Simulation summary

ωB97M-V/SMD//B3LYP-D4 gives the aqueous cleavage of the Hf-O bond of Hf(OH)2F-OHf(OH)3 (a cluster model of HfO2) by HCl (3 further explicit waters, etchant at 1 mol/L, its parts already together, a path on which the metal first binds the new group) (remark: this method missed its lab check; the metal has fewer neighbors than in many solids, so may react far more easily than its film; the metal may hold too few waters; ωB97M-V's barriers on metals are below measured ones; forms with a further bridge, which can be much lower, were left out) a gas-phase electronic contribution to ΔG‡ at 25 °C of 78.2 kJ mol⁻¹, an implicit-solvent correction to the activation free energy at 25 °C of -16.1 kJ mol⁻¹, a vibrational zero-point term in the activation Gibbs energy at T = 25 °C of -3.9 kJ mol⁻¹, a thermal enthalpy term in the activation free energy at 25 °C of -0.6 kJ mol⁻¹ and an entropic contribution (−TΔS‡) to the Gibbs free energy of activation at 25 °C of -0.2 kJ mol⁻¹.
a collision-limit estimate on ωB97M-V//PBE0-D3(BJ) predicts that the gas-phase reaction MgCp(tBu) → MgCp + tBu (remark: not checked against measurements) has a log10 k_∞ (s⁻¹), upper bound, 200 °C of -5.2, a log10 k_∞ (s⁻¹), upper bound, 300 °C of -1.0 and a log10 k_∞ (s⁻¹), upper bound, 400 °C of 1.9.
PBEsol + Landauer transport predicts that O at the Σ7 (111) twist grain boundary in fcc Cu (interstitial impurity, 2.58 impurity atoms per nm²) (remark: the same calculation in r2SCAN missed its lab check on pure metals' clean boundaries; the solute changed the boundary's structure; may not be converged) has an added area-specific resistance vs. the undoped boundary of 0.306 fΩ m², an area-specific resistance of 0.412 fΩ m², a mean probability of electron backscattering at the interface of 31.5 % and a G/A (Landauer) of 0.7637 ×10¹⁵ S/m².
PBEsol on r²SCAN geometries gives substitutional Cu on the Ta site in amorphous TaB2 (averaged over sites) (remark: not checked against measurements; a learned potential made the glass; some hops end in hardly any well; sites were chosen for an easy hop of the host's atom) a migration barrier into a neighboring Ta vacancy of 0.31 eV.
RPBE-D3(0) on r²SCAN+rVV10 geometries gives a single O2 molecule on a suspended graphene membrane with a nanopore left by one missing six-membered ring and 6 nitrogen atoms replacing the rim carbons (remark: r2SCAN+rVV10 missed its lab check on the few such cases measured; partly strain, at r2SCAN+rVV10's lattice constant) a saddle-point energy for passage through the sheet, referenced to the gas phase of 0.254 eV and a translocation barrier measured from the physisorption minimum of 0.37 eV.
ωB97M-V/C-PCM//B3LYP-D4 predicts that the aqueous cleavage of the Si-O bond of Si(OSiH3)2(CH3)-OSiH3 (a cluster model of a low-k organosilicate) by two HF (3 further explicit waters, etchant at 1 mol/L, its parts already together, direct path with no adduct) (remark: this method missed its lab check) has a maximum Gibbs energy rise from the reactants or any minimum to a later transition state at 25 °C of 89.7 kJ mol⁻¹ and a per-bond log10 TST rate (rate in s⁻¹) for 1 M preassociated etchant at T = 25 °C of -2.9.
PBEsol on HSE06 geometries gives interstitial H (charge +1; at the interface at the C face (000-1) of 4H-SiC; nearest its centre are H at 0.0 Å, C at 1.1 Å and Si at 1.8 Å) in a stack of SiO2 on the {0001} faces of 4H-SiC (remark: atoms' shifts narrowly missed their lab check; one small model of the interface) a change in initial-state C 1s binding energy caused by the defect at one atom 1.1 Å from its centre of 1.65 eV, a change in initial-state Si 2p binding energy caused by the defect at one atom 1.8 Å from its centre of 1.26 eV, a change in initial-state Si 2p binding energy caused by the defect at one atom 2.0 Å from its centre of 0.99 eV, a change in initial-state O 1s binding energy caused by the defect at one atom 2.2 Å from its centre of 0.82 eV, a change in initial-state C 1s binding energy caused by the defect at one atom 2.4 Å from its centre of 0.73 eV and a change in initial-state Si 2p binding energy caused by the defect at one atom 2.5 Å from its centre of 0.63 eV.
r²SCAN+rVV10//rev-vdW-DF2 gives the reaction SiH3OC(CH3)(CHC(CH3)(O))* → acac* + SiH3* on Si-terminated PtSi(011) (axes b < a < c) (acac: acetylacetonate) (remark: the same calculation in rev-vdW-DF2 missed its lab check; the saddle is mainly another motion than the bond's breaking) a transition-state energy relative to the gas-phase reactant of -1.66 eV.
RPBE gives Cr adatom on bare TiN(111), Ti-terminated (remark: the same calculation in r2SCAN+rVV10 missed its lab check on barriers; the program warned about an electronic state; the slab's magnetism may be an artefact) an E_a for hopping along the fast-diffusion direction of 0.101 eV.
rev-vdW-DF2 gives the reaction Ti(C6H6)2(g) + 3 [Al(CH3)2Cl]2(g) + 9/2 H2(g) → Al3Ti(s) + 3 Al(CH3)Cl2(g) + 2 C6H6(g) + 9 CH4(g) (remark: this method missed its lab check, putting depositions too far uphill) an electronic contribution to the reaction energy of -3.11 eV, a Δ_rG at 200 °C, p_i = 1 bar for every gas of -5.82 eV, a Δ_rG at 300 °C, p_i = 1 bar for every gas of -6.49 eV and a Δ_rG at 400 °C, p_i = 1 bar for every gas of -7.12 eV.
rev-vdW-DF2 gives a cyclopentadienyl (Cp) adlayer on W(110) (in-plane cell area 1.78 nm²) (remark: not checked against measurements) an average formation energy per adsorbate with respect to CH4 and H2 gases, 0.6 adsorbates/nm² of 3.50 eV, an average formation energy per adsorbate with respect to CH4 and H2 gases, 1.1 adsorbates/nm² of 3.53 eV, an average formation energy per adsorbate with respect to CH4 and H2 gases, 1.7 adsorbates/nm² of 3.56 eV, an average formation energy per adsorbate with respect to CH4 and H2 gases, 2.2 adsorbates/nm² of 3.57 eV, an average formation energy per adsorbate with respect to CH4 and H2 gases, 2.8 adsorbates/nm² of 3.60 eV and an average formation energy per adsorbate with respect to CH4 and H2 gases, 3.4 adsorbates/nm² of 3.75 eV.
r²SCAN+rVV10 gives a gain peak (mostly the bend of OH bonded to Hf and Si) in the infrared difference spectrum (after less before, reacting groups only, field normal to the surface, 20 cm-1 line width) of the step O-H* + HfCl4 → O-HfCl3* + HCl on amorphous SiO2 with a surface OH density of 4.1 nm⁻² (in-plane cell area of 1.5 nm²) (remark: such values missed their lab check in r2SCAN+rVV10; one small patch, and a learned potential made the glass; the product may have lower forms) a harmonic vibrational wavenumber ν̃ of 1206 1/cm.
r²SCAN predicts that Si on Y's site next to a vacancy of Y in cubic Y2O3 (space group Ia-3) (in the lowest form on its migration path) (remark: a rival form or path lies close; not checked against measurements) has a V_rel (q = -2, E_F = VBM) of 1.6 Å³ and a trace of the relaxation volume tensor for q = -2, E_F at the CBM of -7.1 Å³.
RPBE//rev-vdW-DF2 gives an adlayer of CHC on Si-terminated NiSi2(111) (1.15 nm² cell) (remark: not checked against measurements; the surface itself rearranges; at best metastable in rev-vdW-DF2; may be far too high, as forms that rebuild the surface were set aside) an average formation energy per adsorbate with respect to CH4 and H2 gases, 13.9 adsorbates/nm² of 4.62 eV.
B2GP-PLYP-D3(BJ)//ωB97X-D3(BJ) gives gaseous PtCl2 (name: platinum dichloride) (remark: not checked against measurements) an ionization energy without geometry relaxation of 10.43 eV, an ionization energy (adiabatic) of 10.41 eV, a vertical electron affinity EA_v of 3.46 eV, an AEA of 3.58 eV and an anion vertical electron detachment energy (VEDE) of 3.77 eV.
r²SCAN-D4//PBE0-D3(BJ) predicts that the gas-phase reaction Ti(OiPr)4 → TiH(OiPr)3 + Me2CO (remark: not checked against measurements) has a ΔH_298K for the reaction of 206.2 kJ mol⁻¹.